{"compound": "α-quartz SiO2", "system": "C interstitial, charge +1, spin 1/2, about C1 symmetry, nucleus: O with 2 Si at 1.58 to 1.63 Å, 3.67 Å from the atom with the most spin", "method": "r2SCAN on HSE06 geometries", "remark": "a lower, rearranged state exists; in a test radical the isotropic part was over 25% off the all-electron value", "isotropic ¹⁷O hyperfine constant A_iso [MHz]": -14.6, "¹⁷O axial hyperfine parameter b with A∥ = a + 2b [MHz]": -3.59}
{"compound": "monoclinic HfO2", "space_group": "P21/c", "system": "Co on Hf's site, charge +1, spin 1, about C1 symmetry, nucleus: O with 1 Co at 1.89 Å and 3 Hf at 2.18 to 2.30 Å, 1.89 Å from the atom with the most spin", "method": "r2SCAN on HSE06 geometries", "remark": "a lower, rearranged state exists; the ground state is unsure; in a test radical the isotropic part was over 25% off the all-electron value", "isotropic ¹⁷O hyperfine constant A_iso [MHz]": 2.30, "¹⁷O axial hyperfine parameter b with A∥ = a + 2b [MHz]": 4.01}